We ran rev-vdW-DF2 on the band of the rock of CH3 bonded to Si (the 3rd highest in wavenumber of 3 such; one mode per cell) at the reacting site before the step O-SiMe3* + InMe3 → O-InMe2* + SiMe4 (earlier: SiMe3(NMe2) binds at O-H and loses NMe2 as HNMe2) on α-cristobalite SiO2(101) surface with 4.9 single silanol groups per nm² (slab model with a cell area of 1.6 nm²) (remark: such values missed their lab check in r2SCAN+rVV10; less sure, as it couples to atoms that were held) and found that its ν̃_harm is 659 1/cm.
We ran r2SCAN on HSE06 geometries on a substitutional Y impurity at the Hf site next to a substitutional Ti impurity at the Hf site in monoclinic hafnium(IV) oxide (charge 0, spin 1/2, about C1 symmetry, nucleus: Hf with 7 O at 2.00 to 2.30 Å, 2.17 Å from the atom with the most spin) (remark: a lower, rearranged state exists; the isotropic part lacks core polarization) and found that its ¹⁷⁷Hf isotropic hyperfine parameter a_iso is -17.5 MHz and its ¹⁷⁷Hf dipolar HFC A_dip (A∥ = A_iso + 2A_dip) is 0.83 MHz.
We ran binary-encounter-Bethe (BEB) theory on Hartree-Fock orbitals with an ωB97M-V threshold on gaseous InMe2(OAc) (name: (acetato)dimethylindium) (remark: this method missed its lab check) and found that its maximum total electron-impact ionization cross section is 16.4 Å².
We ran r2SCAN molecular dynamics on the recoil ejection of N from the surface of initially clean Cu(110) surface with N at a coverage of 11.2 × 10¹⁴ cm⁻² (PKA: outermost N with 4 N–Cu bonds to the surface, E_PKA = 6.331 eV, direction: outward normal, cell: 0.72 nm², temperature: 0 K, one trajectory) and found that its maximum restoring force on the N atom is 4.36 eV/Å, its vertical distance risen by N at the point of strongest force is 0.80 angstrom, its polar emission angle as the N comes clear of the surface is 8 deg, its lateral translational energy of N upon detachment from the surface is 0.01 eV, its slab kinetic energy at the moment of N escape is 0.29 eV and its maximum displacement magnitude among slab atoms when the N recoil has just cleared the surface is 0.32 angstrom.
We ran r2SCAN+rVV10 on rescaled r2SCAN geometries on C bound to a monovacancy in Re (rhenium) (space group P63/mmc) (nearest neighbors of C: 5 Re) (remark: not checked against measurements) and found that its binding energy of interstitial carbon to the vacancy excluding ZPE (positive for attraction) is 0.56 eV and its C–vacancy binding energy (relative to interstitial C, positive for attraction, with r2SCAN ZPE correction) is 0.58 eV.
When Co(CO)4 adsorbed on Si-terminated CoSi2(111) precovered with 2.7 N(CH3)2 per nm² (1.12 nm² cell) is calculated with rev-vdW-DF2 (remark: this method missed its lab check on clean surfaces), the surface binding energy of the adsorbate, Eb (negative if bound) is -1.98 eV and the change in E_ads with respect to the pristine surface (positive = less strongly bound) is -0.09 eV.
When an O atom (bonded to 3 Al at 1.80 to 1.87 Å; 2.6 Å from the defect's centre; 2.8 Å into the amorphous Al2O3 from the interface at the Si face (0001) of 4H-SiC) at interstitial H (charge -1; 2.8 Å into the amorphous Al2O3 from the interface at the Si face (0001) of 4H-SiC) in a stack of Al2O3 film on (0001)-oriented 4H-SiC is calculated with PBEsol ΔSCF on HSE06 geometries (remark: atoms' shifts narrowly missed their lab check; one small model of the interface; includes a wider rearrangement of the stack; atoms move off their sites), the O 1s chemical shift from the average binding energy in the bulk-like region of the amorphous Al2O3 in the absence of the defect is -1.47 eV, the O 1s core-level shift in the initial-state approximation, relative to the average for atoms inside the amorphous Al2O3 in the absence of the defect is -1.24 eV and the final-state shift ΔEFS(O 1s) vs. the mean line inside a-Al2O3 without the defect is -0.23 eV.
We ran DFT (PBEsol) on Zr diffusion along the coincidence interface of Cu(111) with Al-terminated α-Al2O3(0001) (matched at 13:4 surface cells, rotated by 13.9°, Al2O3 strained by -4.2% and -4.2%) (remark: the same calculation in r2SCAN missed its lab check; an idealized interface; metastable, as the host can rebuild around the defect; the cell's two interfaces act on each other across the thin layer) and found that its energy barrier for Zr interstitial or interstitialcy migration along [-101] is 1.53 eV and its energy barrier for Zr interstitial or interstitialcy migration along [1-21] is 1.53 eV.
When an interstitial Fe atom close to the interface between SiO2 and Si(001) (model no. 2) (Δz = 1.5 Å into Si from interface 1, 4 O bonded in the +2 state, 6 Si in the -2 state) is calculated with HISS (remark: one site in one model; one charge is only metastable; includes a wider rearrangement of the stack; the defect moves or rebonds away from this site; a charge may be bound only by the small cell), the Et − Ev (+1/0), Si is 1.75 eV.
When the band of the skeletal bend at CH bonded to two C and Hf (mixed with the bend of CH bonded to two C and Hf; skeletal bend at Hf bonded to five C, two N and two Si; the higher in wavenumber of 2 such; one mode per cell) at the reacting site after the step HfCp(NMe2)3 → Hf(C5H5)(NMe2)2* + NMe2* on pristine Si(100) in the p(2×2) asymmetric-dimer structure (slab model with a cell area of 1.2 nm²) is calculated with r2SCAN+rVV10 (remark: the product may have lower forms), the portion of the band attributable to the stated motion is 52 %.
When the gas-phase ligand exchange Hf(N(CH3)2)3Cp + AlCl3 → Hf(N(CH3)2)3Cl + AlCpCl2 is calculated with transition-state theory with Eckart tunneling on PW6B95-D3(BJ)//ωB97X-D3(BJ) (remark: not checked against measurements; overstated, as the saddle lies below the reactants; the pair may be trapped as a complex), the log₁₀ of the rate coefficient in cm³ molecule⁻¹ s⁻¹ at 100 °C in the high-pressure limit is -10.1, the log₁₀ of the rate coefficient in cm³ molecule⁻¹ s⁻¹ at 200 °C in the high-pressure limit is -10.1, the log₁₀ of the rate coefficient in cm³ molecule⁻¹ s⁻¹ at 300 °C in the high-pressure limit is -10.9 and the log₁₀ of the rate coefficient in cm³ molecule⁻¹ s⁻¹ at 400 °C in the high-pressure limit is -11.8.
When the reaction PtCl2(CO)2* → PtCl2(CO)* + CO* on Si-terminated PtSi(011) (axes b < a < c) precovered with 5.7 Cl per nm² (1.58 nm² cell) is calculated with optB88-vdW//rev-vdW-DF2 (remark: the same calculation in rev-vdW-DF2 missed its lab check on clean surfaces' barriers; the saddle has no imaginary mode on a rigid slab; the surface itself rearranges; the layer rearranges into a higher form than its reference, and a lower one may exist), the activation energy (Ea) relative to the adsorbed reactant state is 1.14 eV and the apparent activation barrier, referenced to the gas-phase reactant is 0.55 eV.
When a (10-10) slab in vacuum with 6 cation layers cleaved from bulk wurtzite GaN (space group P6_3mc) (2×1 cell with bare faces: 1 Y substituted for Ga, 33 Å² cell, dopants in the central layers) is calculated with r2SCAN+rVV10 (remark: not checked against measurements), the average change in bond vectors upon doping, cation layer 1 counted inward from the surface, mean over both sides is 0.03 angstrom, the average change in bond vectors upon doping, cation layer 2 counted inward from the surface, mean over both sides is 0.07 angstrom and the average change in bond vectors upon doping, cation layer 3 counted inward from the surface, mean over both sides is 0.11 angstrom.
We ran optB88-vdW//rev-vdW-DF2 on the reaction Si2H6* → SiH3SiH2* + H* on Si-terminated NbSi2(10-12) precovered with 7.8 CH3O per nm² (periodic surface cell of 1.53 square nanometres) (remark: the same calculation in rev-vdW-DF2 missed its lab check on clean surfaces' barriers; the surface itself rearranges; an adsorbed state may be short-lived; it may split as it lands; the barrier may be far too high, as the top wasn't joined to the reactant; no saddle, as the path falls straight to the products) and found that its energy barrier of the proposed pathway from the adsorbed reactant is 1.31 eV.
We ran B3LYP-D4/C-PCM on the second transition state in the aqueous oxidation of the Si-Si bond of SiH2(SiH3)-SiH3 (a cluster model of silicon) by H2O2 (2 further explicit waters, etchant at 1 mol/L, multistep oxidation; at this point: Si-O forms, Si-Si breaks and O-O breaks) and found that its Si–Si(leaving group) distance is 2.403 angstrom, its magnitude of the imaginary frequency ν‡ is 122 1/cm, its Si···O distance for the bond being formed is 2.673 angstrom and its ∠(incoming group···central atom–leaving group) is 44 deg.
When Al(CH3CH(CH2)CH3)2Cp adsorbed on Al/Cu-terminated η2-CuAl(001) (axes b < c < a) is calculated with detailed balance with unit sticking on r2SCAN+rVV10//rev-vdW-DF2 (remark: the same calculation in rev-vdW-DF2 missed its lab check on binding energies; an adsorbate's ring lies on the surface, and has nearly left its metal), the lg(k_des/s⁻¹) at T = 200 °C is 1.2, the lg(k_des/s⁻¹) at T = 300 °C is 4.6 and the lg(k_des/s⁻¹) at T = 400 °C is 6.9.
We ran hybrid DFT (HSE06) on a substitutional Cr impurity at the Zn site in sphalerite zinc monoselenide (net magnetization 4 μB (q = 0), 5 μB (q = -1)) (remark: such barriers missed their lab check, and real ones can be far lower) and found that its classical barrier to electron trapping by the defect in charge state 0, from configuration-coordinate curves is 0.00 eV and its Marcus barrier height for electron trapping at the defect with charge 0 is 0.00 eV.
We ran r2SCAN+rVV10 on the reaction Si-Si + HBr → Si-Br + H-Si of one molecule with one Si-Si bond in x = 1.75 composition of a-SiOₓ modeled by Si40O70 (at one 2.32 Å Si–Si bond selected for a low-lying TS, attacked centre linked to 3 O and 1 Si, leaving centre to 3 O and 1 Si with its back bonds at 104°, 114° and 115° to that bond) (remark: this method missed its lab check on reaction energies; the glass is a bond-switching model; other bonds change too) and found that its overall reaction energy from the free gas molecule and guest-free glass to the product (negative if downhill) is 0.11 eV.
When phosphorus substituting for silicon with added hydrogen close to the interface of SiO2 with the (0001) and (000-1) faces of 4H-SiC (0.8 Å from the SiO2/4H-SiC(0001) Si-face interface (interface 1), on the 4H-SiC side) is calculated with TASK (remark: one site in one model; the same calculation in HSE06 missed its lab check), the defect level (+2/+1) above EV of 4H-SiC is 0.45 eV.
When the reaction Al(EtCp)* → Al* + (EtCp)* on Al-terminated NiAl(100) is calculated with r2SCAN+rVV10//rev-vdW-DF2 (remark: this method puts whole depositions too far uphill; an adsorbate's ring lies on the surface, and has nearly left its metal), the ΔE_rxn (species adsorbed separately) is -1.24 eV.
We ran G0W0@ωB97X-D3(BJ)//ωB97X-D3(BJ) on gaseous TiCl2(NH3) (name: amminedichlorotitanium) (remark: not checked against measurements) and found that its binding energy of occupied level 1 counted down from the HOMO, degenerate levels counted once is 7.1 eV, its binding energy of occupied level 2 counted down from the HOMO, degenerate levels counted once is 7.6 eV, its binding energy of occupied level 3 counted down from the HOMO, degenerate levels counted once is 11.1 eV, its binding energy of occupied level 4 counted down from the HOMO, degenerate levels counted once is 11.5 eV, its binding energy of occupied level 5 counted down from the HOMO, degenerate levels counted once is 12.3 eV and its binding energy of occupied level 6 counted down from the HOMO, degenerate levels counted once is 12.4 eV.
When one zirconium atom incorporated on the aluminum sublattice of RuAl at 4.2 Å below the Al/Ru-terminated (110) face is calculated with BEEF-vdW on rescaled rev-vdW-DF2 geometries (remark: the same calculation in rev-vdW-DF2 missed its lab check on pure metals), the Zr_Al defect formation energy with chemical potentials from solid Zr and solid Al is -0.02 eV.
When Cd_i migration in Mo2C (molybdenum hemicarbide) (space group Pbcn) (b > c > a) is calculated with RPBE on r2SCAN geometries (remark: not checked against measurements), the energy barrier for migration parallel to [001] is 0.54 eV, the migration barrier in all three dimensions is 1.70 eV and the formation energy of the highest transition state for Cd migration, referenced to bulk Cd is 8.22 eV.
When one Xe atom in amorphous SiBCN (hydrogen content 8 at.%, cell composition Si28B24N54C8H10) is calculated with rev-vdW-DF2 on r2SCAN+rVV10 geometries (remark: not checked against measurements; the glass is a bond-switching model; in some cells counted from a lower form of the glass), the median lowest-site insertion energy E_ins (5 cells, free-gas reference, negative = bound) is -0.19 eV.